DFT results

rev-vdW-DF2 gives SnPbGeBr6 (space group P312) an incompressibility of 16 GPa.
PBEsol+DMFT predicts that the (100) surface of SrCuCrAs2 (space group I-4m2) (6.0 Å film) has a largest long-lived d-shell local moment in the paramagnetic state of 3.774 Bohr magnetons and a largest instantaneous d-shell magnetic moment of 3.951 Bohr magnetons.
r²SCAN predicts that the magnesium gallium telluride MgGa2Te4 (space group I-42m, #121) has an electron band mass of 0.14 m_e.
HSE06 predicts that Nb_{Cu} (site 2 of 2) in famatinite-type Cu3AsSe4 (substitution level 1/15) (remark: doubtful: the run may have ended in a false, metastable or unconverged electronic or spin state) has a N(E) within ~0.4 eV of E_F of 0.209 states/eV per atom.
BLYP predicts that intermetallic La4Ag6CuNi (space group Fmm2, #42) (remark: doubtful: it includes the strain energy of another functional's geometry) has an E_f of -0.34 eV/atom.
BEEF-vdW predicts that V_{Mo}⁰ in intermetallic Ta3W3Mo (space group Cm, #8) (28-atom supercell) has a N(E) within ~0.4 eV of E_F of 0.763 states/eV per atom.
MS-B86bl gives a neutral Sn-on-Si antisite (next to 3 Si and 1 Sn) in Si5C2Sn3 (space group Cm) (30-atom cell, from the pure elements) (remark: doubtful: it includes the strain energy of another functional's geometry) an E_form of 0.47 eV.
MACE-MPA-0 (machine-learned potential) predicts that RhCo3 (space group P63/mmc) has a V/N of 11.9 A^3/atom.
r2SCAN+rVV10 predicts that Fe_{W} (next to 2 Ge and 8 Si) in WMoGeSi3 (space group P4/mmm, #123) (substitution level 1/8) has a substitution energy E_sub of 1.33 eV.
r²SCAN gives Ag2MnSbSe4 (space group Pmn21, #31) a N(E) within ~0.4 eV of E_F of 0.228 states/eV per atom, a DOS spin polarization near E_F of 19.74 %, a Hill shear modulus of 7.89 GPa, a Young's modulus (Voigt–Reuss–Hill average) of 22.38 GPa, a highest spin magnetic moment among all atomic sites of 4.256 Bohr magnetons and a ν_H of 0.417.
r²SCAN predicts that Cs2Cd2SPo2 (space group C2/m) has an electron band mass of 0.18 m_e.
r²SCAN gives Ge_{Cd} in wurtz-stannite Ag2CdSiS4 (substitution level 1/4) a unit cell dimension a of 7.935 Å, a cell length b of 6.904 Å, a unit-cell parameter c of 6.524 Å, a mean distance between the dopant and its 4 nearest neighbours of 2.599 Å and a per-atom volume change ΔV/V_0 of 0.406 %.
HSE06 gives Fe_{Ni} in vanadium nickel silicide V2NiSi2 (space group C2/m, #12) (substitution level 1/6) a N(E) within ~0.4 eV of E_F of 0.389 states/eV per atom.
r2SCAN+rVV10 gives Si substituting for Ga (next to 2 As and 2 Sb) in Ga4AsSb3 (space group P-4m2) (1 in 16) (remark: doubtful) a substitution energy E_sub of 1.31 eV.
r2SCAN+D3(BJ) gives the (11-20) surface of BaIrSbO6 (space group P312) (5.3 Å film) an electron affinity of 4.44 eV.
HSE06 predicts that V_{Sb}⁰ (site 1 of 5) in In6AsSb5 (space group P4mm, #99) (24-atom supercell) has a N(E) within ~0.4 eV of E_F of 0.363 states/eV per atom.